First-principles data

Formula & Space group & Case & Method & Remark & Result \\
\hline
La$_2$RhPtP$_2$(11$\bar{2}$0) surface & P$\bar{6}$m2, no. 187 & 8.3 Å film & HSE06 & - & theoretical band gap 0.00 eV \\
Mg3Ga2Si3N8 & P-4 & Ni substituting for Ga (site 1 of 2), 1 in 4 & MACE-MPA-0+D3(BJ) (machine-learned potential) & - & substitution energy 3.62 eV \\
Rb$_2$AgTaS$_4$(010) surface & Fddd, no. 70 & 6.8 Å film & r2SCAN & - & ionization potential 4.95 eV \\
Ta$_6$SnPb & F4$_1$32, no. 210 & - & r2SCAN+SOC & doubtful: it includes the strain energy of another functional's geometry & formation energy 0.05 eV/atom \\
tetragonal YNbO4 & I41/a & (001) surface, 5.4 Å film & PBEsol & - & surface energy 0.89 J/m2 \\
HfSn$_4$Se$_{10}$ & P$\bar{3}$m1, no. 164 & I$_{Se}$ defect (site 3 of 5), 1 in 30 & HSE06+D3(BJ) & doubtful & theoretical widest gap near the Fermi level 0.911 eV \\
VPt3S3Se5 & Cm & N substituting for S (site 1 of 3), 11.1% N & rVV10 & - & density of states within about 0.4 eV of the Fermi level 0.344 states/eV per atom; spin polarisation near the Fermi level 35.73 %; net spin moment of the cell 2.333 μB; largest spin moment on one atom 0.910 μB \\
Al$_2$Mo$_5$ & R$\bar{3}$m, no. 166 & - & HSE06 & - & formation energy -0.07 eV/atom \\